DFT-HSE06 predicts that an O vacancy near the interface of a SiO$_{2}$ layer on the polar faces of GaN (4.8 Å into amorphous SiO$_{2}$ from interface 2 (N face, (000$\bar{1}$), of GaN), site bonded to 2 Si) (remark: one site in one model; shallow levels aren't counted; a nearby site is lower; a lower state of another sort isn't counted) has a charge state with minimum formation energy at the GaN VBM of 2 e and a stable charge state at the CBM of GaN of 0.00 e.
DFT-HSE06 gives vacant O site near the boundary between Al$_{2}$O$_{3}$ and GaN(0001) (4.8 Å into amorphous Al$_{2}$O$_{3}$ from interface 1 (Ga face, (0001), of GaN), site bonded to 3 Al) (remark: one site in one model; shallow levels aren't counted; a lower structure may be missing) a charge state with minimum formation energy at the GaN VBM of 2 e and a stable charge state at the CBM of GaN of 0.00 e.
TASK gives an N vacancy near the interface of a Si$_{3}$N$_{4}$ layer on the polar faces of GaN (interface 1 between GaN (Ga face, (0001)) and amorphous Si$_{3}$N$_{4}$, 1.5 Å into the Si$_{3}$N$_{4}$, mixed site with 1 Ga and 2 Si neighbours) (remark: one site in one model; shallow levels aren't counted; the defect moves or rebonds away from this site) a charge state with minimum formation energy at the GaN VBM of 1 e and a stable charge state at the CBM of GaN of -1 e.